Task: estimate the PET-OMAD-S (machine-learned potential) result for InAl6P6Sb (space group R3m).
Answer: atomic volume 22.2 Å³ per atom

Task: estimate the LDA result for PbHg2ZnTe4 (space group R3m).
Answer: atomic volume 34.6 Å³ per atom